DFT results

Q: What does linear response in r2SCAN give for Ta2Te (P4/nmm)?
A: The λep (r2SCAN) is 1.28.

Q: What does linear response in r2SCAN give for SnNiNd (Pnma)?
A: The λep (r2SCAN) is 0.53.

Q: What does linear response in r2SCAN give for γ-Nb4N3?
A: The λep (r2SCAN) is 0.88.

Task: estimate the linear response in r2SCAN result for TiAsTe (Immm).
Answer: λep (r2SCAN) 0.11

Task: estimate the linear response in r2SCAN result for Ti2AsTe2 (R-3m).
Answer: λep (r2SCAN) 0.32

Q: What does linear response in r2SCAN give for Al2Ru3Si (Cmmm)?
A: The λep (r2SCAN) is 0.32.